tetragonal MgSiAs2 (110) on tetragonal CuGaSe2 (110) / r2SCAN+rVV10 / work of separation: 0.648 J/m² / smallest cross-interface atomic separation: 2.24 angstrom / interfacial dipole: -0.223 eV
Cd (0001)–rock salt-structured TaC (110) interface / r2SCAN+rVV10 / work of separation: 2.24 J/m² / effective work of adhesion min(W_sep, 2γ_metal): 0.919 J/m² / contact angle θ: 0 ° / vertical distance across the interface: 2.37 angstrom
tetragonal MoSi2 (101) on rhombohedral AlF3 (0001) / r2SCAN+rVV10 (remark: this method failed a lab check: work of separation) / work of separation: 0.554 J/m²
trigonal CaZn2As2 (0001) on hexagonal GaS (0001) / r2SCAN+rVV10 / work of separation: 0.284 J/m² / smallest cross-interface atomic separation: 2.99 angstrom / interfacial dipole: 0.351 eV